At the HSE06 level, the H_i-V_O associate in InGaZnO4 in #10 (with an ordered cation distribution, O site with local environment 3 In + 1 Zn, mean neighbour distance 2.12 Å, net spin moment 1 μB when the charge is +2 and 0 μB when it is +1, in a metastable geometry when it is +1) (remark: one charge is never the lowest (negative U); the pair isn't bound at some charges) shows a mass-weighted atomic displacement between the relaxed +2 and +1 charge states of 6.89 amu^½ Å and a largest single-atom relaxation between charge states +2 and +1 of 0.76 angstrom.
According to PBE0-D3(BJ)//ωB97X-D3(BJ), gaseous MgCl(NH2) (name: amidochloromagnesium) (remark: not checked against measurements) has a vertical ionization energy of 9.12 eV, an adiabatic ionization potential of 8.85 eV, an electron affinity (vertical) of 0.25 eV, an electron affinity (adiabatic) of 0.71 eV and a vertical photodetachment energy of the anion of 1.41 eV.
According to HISS, V_O near the a-HfO2/a-In3GaZn2O8 interface (0.8 Å into the amorphous HfO2 from interface 1, total charge +2, reaction: H in the O vacancy + H on a nearby anion → the vacancy + H2) (remark: one path at one site in one model; may include a change elsewhere in the stack; not checked against measurements) has a reverse barrier of 0.89 eV.
According to HSE06 on r2SCAN geometries, an O atom (neighbours Ga at 1.87 Å (which has 4 O), Ga at 1.97 Å (5 O), Ga at 2.01 Å (5 O); 3.34 Å from the defect) at an O vacancy (charge +1; the missing O was bonded to 1 In, 1 Ga and 2 Zn; nearest metals Zn at 1.8 Å, Zn at 1.9 Å, Ga at 2.3 Å, In at 2.5 Å and Zn at 2.8 Å) in non-crystalline In–Ga–Zn oxide with [In]:[Ga]:[Zn] = 1:3:6 (remark: a learned potential made the glass; this form is never the stable one in HSE06) has an integrated s spin density within the atom's PAW sphere of 0.005 electrons and a p-projected spin density integrated over the atomic PAW sphere of 0.033 electrons.
At the r2SCAN+rVV10 on rescaled r2SCAN geometries level, interstitial O (O_i) diffusion in Mo in #229 (remark: the same calculation in r2SCAN missed its lab check on diffusivities; in at least one functional the barrier is too small to resolve) shows a migration barrier for 3D diffusion without ZPE correction of 0.04 eV and an energy barrier to diffusion in 3D with zero-point vibrational energy from r2SCAN of 0.06 eV.
At the HSE06 level, Rb2Au3Tl in #51 (r2SCAN-optimized geometry with lattice parameters a < b < c) shows a product of bulk resistivity and electron mean free path for current along a, with constant mean free path of 65.5 ×10⁻¹⁶ Ω m², a ρλ along the b axis at constant λ of 121 ×10⁻¹⁶ Ω m², a resistivity–mean free path product for transport along c, constant-λ approximation of 114 ×10⁻¹⁶ Ω m² and a resistivity scaling figure of merit ρλ (constant-λ approximation, from orientation-averaged σ) of 92.9 ×10⁻¹⁶ Ω m².
At the r2SCAN level, an O atom (bonded to 2 In and 1 Ga; 3.39 Å from the defect) at an O vacancy holding one H (charge -1; as H on metal; the missing O was bonded to 1 In, 1 Ga and 1 Zn; nearest metals Ga at 1.9 Å, Zn at 1.9 Å, In at 2.2 Å, In at 3.5 Å and Ga at 3.5 Å) in amorphous In-Ga-Zn oxide (In:Ga:Zn = 2:1:2) (remark: such values missed their lab check; a learned potential made the glass; it may ionize in a larger cell; metals trap two of the electrons, and in HSE06 such forms are almost never as stable as charge +1) shows a ¹⁷O quadrupole coupling C_Q (eQV_zz/h) of 5.49 MHz and an electric-field-gradient (EFG) asymmetry η of 0.17.
According to rev-vdW-DF2, the (10-11) surface of TaSi2 in P6422 (outer planes as cut: TaSi/Ta/TaSi/Si at depths of 0.0/0.6/1.2/1.7 Å) (remark: not checked against measurements) has a surface energy (at mid-range chemical potentials) of 2.88 J/m2, a surface energy (Si-poor limit) of 2.76 J/m2 and a surface energy (Si-rich limit) of 3.00 J/m2.
According to scalar-relativistic MP2, a neutral Ar atom interacting with a neutral Pd atom in vacuum (collision treated classically, repulsive wall only, lowest state found, as a function of relative translational energy) (remark: not checked against measurements) has a σm at 100 eV of 3.86 Å², a σm at 300 eV of 2.40 Å², a σm at 1000 eV of 1.31 Å² and a σm at 3000 eV of 0.639 Å².
According to HSE06-D3(BJ)//r2SCAN+rVV10, the etch step (*Si)(*SiF)2SiF + MeOH(g) → (*Si)(*SiF)2Si(OCH3) + HF(g) (MeOH replacing F) on Si(110) surface with each topmost Si atom bonded to one F atom (1.25 nm² slab model) (remark: its k-points omit Γ, so the gap may be too wide) has a calculated band gap of the thin slab before the reaction step, including surface states of 2.43 eV, an E_HOMO (slab, before reaction, vs. vacuum) of -7.36 eV, a vacuum-referenced lowest unoccupied eigenvalue of the slab prior to the step of -4.93 eV, a calculated thin-slab bandgap (transition state, surface states included) of 2.43 eV, a calculated HOMO–LUMO gap of the thin slab after the step (including surface states, any gaseous product removed) of 2.43 eV and a vacuum-referenced energy of the slab's highest occupied state after reaction and desorption of any volatile product of -6.91 eV.
At the transition-state theory on rev-vdW-DF2//r2SCAN+rVV10 level, N,N-dimethylaniline adsorbed on a-SiO2 with a surface OH coverage of 4.1 per nm² (1.45 nm² slab cell, gas phase at 10 Pa) (remark: not checked against measurements; one patch of a glass that a learned potential made; the slab has a lower form) shows a common logarithm of the fraction of sites occupied by the intact molecule at equilibrium at 250 °C, disregarding reactions of -4.6.
At the r2SCAN-D4//ωB97X-D3(BJ) level, the dissociation of gaseous OsO into Os and O atoms (remark: not checked against measurements; a ground state's spin is unsure; lacks the spin-orbit correction) shows a bond dissociation energy at 0 K of 5.59 eV.
According to HSE06 ΔSCF on r2SCAN+rVV10 geometries, a Mo atom (in Cl2HMoO; bonded to O, H and 2 Cl, and to Ge of the surface) of reacted MoO2Cl2 (split into Cl2HMoO (with H from the slab, on Ge) and O (on Si)) on Si0.5Ge0.5(100)-(2×1):H with one H per dimer atom (areal coverage of 0.82 per square nanometer) (remark: its lab check passed, but had no case like this; one random arrangement of the alloy; its calibration, in a metal, may not carry over; other products may be lower; less sure, as electrons probably drifted into a level that the hole pulls down; less sure for a transition metal in a compound) has a binding energy Eb of the molybdenum 3d5/2 level with respect to the vacuum level of the surface without adsorbates (calibrated to one measured line) of 235.65 eV.
At the DD-r2SCAN level, the O_i-O_i associate in ferroelectric orthorhombic HfO2 (minimum-energy configuration at every charge state) (remark: not checked against measurements) shows a lowest eigenvalue of the elastic dipole tensor in charge state +2, with the Fermi level at the VBM (positive for lattice expansion) of 13.0 eV, an elastic dipole tensor, middle principal component, q = +2, EF at VBM, positive if the defect expands the lattice of 23.6 eV and a largest eigenvalue of the defect force-dipole tensor at charge +2, with the Fermi level at the valence band edge (positive when the defect expands the lattice) of 36.7 eV.
At the a mean-field microkinetic model on optB88-vdW//rev-vdW-DF2 (worse than guessing on published processes) level, thermal ALD of IrSi on Si-terminated IrSi(011) (axes b < a < c) from Ir(acac)(CO)2, then Si2Cl6, then H2 (doses: 10 Pa for 2 s then 100 Pa for 10 s then 100 Pa for 10 s, with 5 s purges, acac: acetylacetonate) (remark: this model missed its lab check; growth from the precursor alone may be false; the precursor already loosens a ligand as it lands; the model has no sink for the precursor's carbon, so any that stays limits growth; saturation is unsure, as dense layers rebuild the surface; no growth of IrSi, with solid SiO2 favoured; that may be false, as this functional puts deposition too far uphill; not yet steady) shows a net growth per cycle (GPC) of Ir at 200 °C of 0.11 atoms/nm² and a net growth per cycle (GPC) of Si at 200 °C of 0.011 atoms/nm².
At the r2SCAN-D4/SMD//B3LYP-D4 level, the aqueous cleavage of the Si-O bond of Si(OH)3-OAl(OH)2(H2O) (a cluster model of a silicate of Al) by acid hydrolysis with H3O⁺ (3 further explicit waters, etchant at 1 mol/L, an alternative to the lowest path found, associative path) (remark: this method missed its lab check; the metal has fewer neighbors than in many solids, so may react far more easily than its film; the metal may hold too few waters; forms with a further bridge, which can be much lower, were left out) shows a maximum Gibbs energy rise from the reactants or any minimum to a later transition state at 25 °C of 74.7 kJ/mol.
At the PBEsol + Boltzmann transport with a constant mean free path level, LiPtGa2 in #225 (cell and coordinates from the r²SCAN meta-GGA) (remark: not checked against measurements) shows a transverse orbital magnetoresistance ratio averaged over three axes for field times mean free path of 100 T nm of 0.97 %, a transverse orbital magnetoresistance ratio averaged over three axes for field times mean free path of 1000 T nm of 23 %, a longitudinal orbital MR (three-axis average, field × mean free path = 100 T nm) of 1.1 % and a longitudinal orbital MR (three-axis average, field × mean free path = 1000 T nm) of 22 %.
At the ωB97X-D3(BJ) level, the gas-phase reaction MoO2Br2 + SiCl(OSiH3)3 → MoO(OSi(OSiH3)3)Br2Cl (second reactant: a molecular model of a chloride; surface modeled: silica) (remark: the new group bends back onto the metal, which a surface may not allow) shows a d(Si–Cl) of the broken bond in the product of 4.53 angstrom, a residual Si···Cl Mayer bond order in the product after cleavage of that bond of 0.00, a new Mo–Cl bond length in the product of 2.28 angstrom, a Mo-Cl Mayer BO (bond formed, product) of 1.10, a new Si–O bond length in the product of 1.67 angstrom and a Si-O Mayer BO (bond formed, product) of 1.01.
At the r2SCAN level, C on Si's site next to Ge on Si's site in beta-Si3N4 in P63/m (charge -2, C1 symmetry, local vibrational mode: the highest of 2 found about its light atoms, in a phonon gap) (remark: its lab check passed, but had no case like this; further local modes may be missing; may lie within the host's longitudinal optical band) shows a mode frequency (harmonic) of 775 1/cm and a harmonic frequency with ¹³C substituted for ¹²C at the defect C atom of 765 1/cm.
According to CCSD(T)//PBE0-D3(BJ), the gas-phase reaction InMe2(dmp) + NH3 → InMe(NH2)(dmp) + CH4 (dmp: 3-dimethylaminopropyl) (remark: not checked against measurements) has a reaction enthalpy at 298 K of -41.0 kJ/mol.
At the r2SCAN+rVV10 level, Ru adatom on Ru(0001) at a B step with a triangular microfacet and Sn at every third edge site (remark: this method missed its lab check on barriers; the program warned about an electronic state; functionals disagree on its spin; the slab's magnetism may be an artefact; the added element's arrangement is assumed) shows an upper-terrace diffusion barrier (hopping) of 0.646 eV, a step-edge diffusion barrier (hopping along the step's foot) of 1.112 eV, a hopping barrier for interlayer transport down the step, measured from the upper-edge site of 0.759 eV, an EES (hopping), descent saddle relative to terrace saddle of 0.489 eV, a step-down diffusion barrier via atomic exchange, relative to the upper-edge site of 0.372 eV and an Ehrlich–Schwoebel barrier for exchange (step-descent saddle energy minus terrace saddle energy) of 0.102 eV.
According to LC-ωPBE-D3(BJ)/SMD//B3LYP-D4, aqueous Si–O bond cleavage by H2O, assisted by H2SO4, in the low-k organosilicate model cluster Si(CH3)(OH)2-OSiH3 (1 M pre-complexed etchant, +3 explicit H2O, associative route) (remark: this method missed its lab check) has a ΔG(separated reactants → reactant complex) at 25 °C of 21.1 kJ/mol, a relative Gibbs energy of TS1 (Si-O formation, 25 °C, separated reactants taken as zero) of 73.9 kJ/mol, a G(first intermediate, adduct) − G(separated reactants) at 25 °C of 67.7 kJ/mol, a free energy of the hydrogen-transfer transition state TS2 with respect to the isolated reactants at 25 °C of 66.7 kJ/mol, a ΔG(IM2) relative to isolated reactants (adduct, T = 25 °C) of 66.9 kJ/mol and a Gibbs free energy of TS3 (Si-O bond cleavage and H transfer) relative to the separated reactants at 25 °C of 79.4 kJ/mol.
At the scalar-relativistic CCSD(T) level, a neutral F atom interacting with a neutral Sb atom in vacuum (lowest-energy state found, with respect to the isolated atoms) (remark: not checked against measurements) shows a pair interaction energy at an interatomic distance of 1.8 Å of -3.851 eV.
According to r2SCAN+rVV10, single In atom on freestanding 1H-WSe2 monolayer with two adjacent Se vacancies in the top Se layer (adatom arriving from the upper side, at its relaxed position) has a Bader partial charge of indium of 0.46 e, a local magnetic moment on the In atom from Hirshfeld partitioning of 0.05 Bohr magnetons, a spin moment of the whole cell (N↑ − N↓) of 1 Bohr magnetons and a closest In–W distance of 3.27 angstrom.